Computed values

compound  symmetry  system  functional  remark  isotropic HFC a_iso for cobalt-59 [MHz]  axial part (A∥ − A_iso)/2 of the ⁵⁹Co hyperfine coupling [MHz]
wurtzite AlN  -  cobalt at the aluminum position (CoAl), charge +1, spin 5/2, about C3v symmetry, nucleus: Co with 4 N at 1.90 Å, part of the defect and with the most spin  HSE06  transition-metal guests' couplings missed their lab check; the orbital term is left out, and may be large  -140  0.84
monoclinic ZrO2  P2_1/c, no. 14  cobalt at the zirconium position (CoZr), charge 0, spin 5/2, about C1 symmetry, nucleus: Co with 6 O at 1.84 to 2.15 Å, part of the defect and with the most spin  DD-PBE0 on HSE06 geometries  transition-metal guests' couplings missed their lab check; the orbital term is left out, and may be large  -126  35.3
cubic GaAs  -  cobalt interstitial defect (Co_i), charge +1, spin 1, about Td symmetry, nucleus: Co with 4 Ga at 2.57 Å and 6 As at 2.83 Å, part of the defect and with the most spin  r2SCAN on HSE06 geometries  transition-metal guests' couplings missed their lab check; the orbital term is left out, and may be large; in a test radical the isotropic part was over 25% off the all-electron value  -96.2  0.00